YO(OH) in P21/m
functional: DFT-r2SCAN
specific heat at constant volume at 298 K: 0.578 J g⁻¹ K⁻¹

MgHgS₂ in P-4m2, no. 115
functional: DFT-r2SCAN
specific heat at constant volume at 298 K: 0.314 J g⁻¹ K⁻¹

Rb₂NaMnO₄ in P2₁/m, no. 11
functional: r2SCAN+U
specific heat at constant volume at 298 K: 0.525 J g⁻¹ K⁻¹

La₂GeI₂ in R-3m, no. 166
functional: r2SCAN+rVV10
specific heat at constant volume at 298 K: 0.202 J g⁻¹ K⁻¹

FeSiP3O11 in R-3c
functional: r2SCAN+U
specific heat at constant volume at 298 K: 0.689 J g⁻¹ K⁻¹

SrTiO3 in P21/m
functional: DFT-r2SCAN
specific heat at constant volume at 298 K: 0.525 J g⁻¹ K⁻¹

Zn₄Se₃S in R3m, no. 160
functional: DFT-r2SCAN
specific heat at constant volume at 298 K: 0.353 J g⁻¹ K⁻¹

dipotassium magnesium dicarbonate (K₂Mg(CO₃)₂) in R-3m, no. 166
functional: DFT-r2SCAN
specific heat at constant volume at 298 K: 0.820 J g⁻¹ K⁻¹

CuCd2GaTe4 in I-42m
functional: r2SCAN+rVV10
specific heat at constant volume at 298 K: 0.223 J g⁻¹ K⁻¹

Nb₃O₇F in Cm, no. 8
functional: DFT-r2SCAN
specific heat at constant volume at 298 K: 0.501 J g⁻¹ K⁻¹

LiMoO₂(PO₄) in P2₁/c, no. 14
functional: DFT-r2SCAN
specific heat at constant volume at 298 K: 0.653 J g⁻¹ K⁻¹

chalcopyrite MgSiN2 in I-42d
functional: DFT-r2SCAN
specific heat at constant volume at 298 K: 0.748 J g⁻¹ K⁻¹

Ca2AlVO5 in Cm
functional: r2SCAN+U
specific heat at constant volume at 298 K: 0.711 J g⁻¹ K⁻¹

K₂Cd₂O₃ in P2₁/c, no. 14
functional: DFT-r2SCAN
specific heat at constant volume at 298 K: 0.444 J g⁻¹ K⁻¹

cadmium mercury tetrathiocyanate (HgCd(SCN)₄) in I-4, no. 82
functional: DFT-r2SCAN
specific heat at constant volume at 298 K: 0.483 J g⁻¹ K⁻¹

AgZn₂AlO₄ in I-42m, no. 121
functional: DFT-r2SCAN
specific heat at constant volume at 298 K: 0.468 J g⁻¹ K⁻¹

Sc3VO6 in R-3
functional: r2SCAN+U
specific heat at constant volume at 298 K: 0.671 J g⁻¹ K⁻¹

CaFe₂Sb₂(PO₄)₆ in R-3, no. 148
functional: r2SCAN+U
specific heat at constant volume at 298 K: 0.585 J g⁻¹ K⁻¹

Na₄BaCl₆ in Cmcm, no. 63
functional: r2SCAN+rVV10
specific heat at constant volume at 298 K: 0.594 J g⁻¹ K⁻¹

rubidium perbromate (RbBrO₄) in Pnma, no. 62
functional: DFT-r2SCAN
specific heat at constant volume at 298 K: 0.499 J g⁻¹ K⁻¹

Ag5Al2F12 in C2/m
functional: DFT-r2SCAN
specific heat at constant volume at 298 K: 0.493 J g⁻¹ K⁻¹

Ba5Zn2(BO3)4F2 in C2/c
functional: DFT-r2SCAN
specific heat at constant volume at 298 K: 0.414 J g⁻¹ K⁻¹

MgPdTeO₆ in P-31c, no. 163
functional: DFT-r2SCAN
specific heat at constant volume at 298 K: 0.450 J g⁻¹ K⁻¹

C₁₆H₂₀CaO₁₂P₂ in P-1, no. 2
functional: r2SCAN+rVV10
specific heat at constant volume at 298 K: 1.02 J g⁻¹ K⁻¹

AgMgF₆ in P-1, no. 2
functional: DFT-r2SCAN
specific heat at constant volume at 298 K: 0.679 J g⁻¹ K⁻¹

Ba6PdSe5 in C2/m
functional: r2SCAN+rVV10
specific heat at constant volume at 298 K: 0.222 J g⁻¹ K⁻¹

Li₂C₂O₂N₈·4H₂O in P-1, no. 2
functional: r2SCAN+rVV10
specific heat at constant volume at 298 K: 1.25 J g⁻¹ K⁻¹

Ho2CuGe4O12 in P-1
functional: DFT-r2SCAN
specific heat at constant volume at 298 K: 0.398 J g⁻¹ K⁻¹

pyrite-type palladium difluoride
functional: DFT-r2SCAN
specific heat at constant volume at 298 K: 0.454 J g⁻¹ K⁻¹

AlCrO₃ in R-3, no. 148
functional: r2SCAN+U
specific heat at constant volume at 298 K: 0.655 J g⁻¹ K⁻¹

TlSrVO4 in P212121
functional: DFT-r2SCAN
specific heat at constant volume at 298 K: 0.344 J g⁻¹ K⁻¹

C₇H₆FNO₄ in C2/c, no. 15
functional: r2SCAN+rVV10
specific heat at constant volume at 298 K: 1.01 J g⁻¹ K⁻¹